First-principles data

ZrN in Fm-3m, Ni migration by the interstitial mechanism; RPBE on r2SCAN geometries (remark: not checked against measurements); migration barrier in all three dimensions: 0.42 eV; highest saddle-point energy along the Ni diffusion path relative to bulk Ni: 6.13 eV
α-Al2O3 in R-3c, Al-site vacancy (V_Al), charge +1, spin 1, about C1 symmetry, nucleus: O with 4 Al at 1.86 to 1.99 Å, 2.3 Å from the atom with the most spin; DD-PBE0 on HSE06 geometries (remark: the state is in doubt); ¹⁷O isotropic hyperfine coupling constant: -14.9 MHz; ¹⁷O dipolar hyperfine coupling T (A∥ = a_iso + 2T): -9.94 MHz; nuclear quadrupole coupling constant of ¹⁷O: 2.93 MHz; atomic spin population (Voronoi partitioning): 0.111 electrons
GaN, Pt at the Ga position (Pt_Ga), charge 0, spin 3/2, about C3v symmetry, nucleus: Ga with 4 N at 1.93 to 1.95 Å, 3.2 Å from the atom with the most spin, mean of 3 alike; PBEsol on HSE06 geometries (remark: the isotropic part lacks core polarization); ⁶⁹Ga isotropic hyperfine coupling: 2.69 MHz; b(⁶⁹Ga) (axial hf term, A∥ = a + 2b): 1.15 MHz
gas-phase dissociative electron attachment e⁻ + Ru(acac)2 → Ru(acac)⁻ + acac, acac: acetylacetonato; ωB97M-V//ωB97X-D3(BJ) (remark: not checked against measurements); thermochemical threshold at 0 K: 3.88 eV
gaseous ZrH2, name: zirconium dihydride; B2GP-PLYP-D3(BJ)//ωB97X-D3(BJ) (remark: the singlet is spin-contaminated, so the true gap is probably about twice this); singlet–triplet electronic energy gap (E_S − E_T): 0.12 eV
4H-SiC, B interstitial defect (B_i), 4H polytype, charge 0, spin 1/2, about Cs symmetry, nucleus: Si with 3 C at 1.86 to 1.87 Å and 1 B at 1.87 Å, 2.88 Å from the atom with the most spin; HSE (remark: this charge is never the stable one; the isotropic part lacks core polarization); ²⁹Si A-tensor principal component of least magnitude: -117 MHz; ²⁹Si principal hyperfine coupling constant (intermediate in magnitude): -117 MHz; largest-magnitude principal value of the ²⁹Si hyperfine tensor: -157 MHz
amorphous In-Ga-Zn oxide (In:Ga:Zn = 2:1:2), Zn atom (bonded to 4 O; 3.07 Å from the defect) at an O vacancy holding two H (charge 0; as two H on metals; the missing O was bonded to 2 In and 2 Zn; nearest metals In at 2.2 Å, In at 2.2 Å, Zn at 2.6 Å, Zn at 3.1 Å and In at 3.7 Å); HSE06 on r2SCAN geometries (remark: such values missed their lab check; a learned potential made the glass); electric quadrupole interaction constant C_Q(⁶⁷Zn): 25.7 MHz
dissociative electron ionisation of an isolated SnOI molecule giving neutral SnO, I⁺ and 2 outgoing electrons; ωB97M-V//ωB97X-D3(BJ) (remark: not checked against measurements); thermochemical threshold at 0 K: 11.08 eV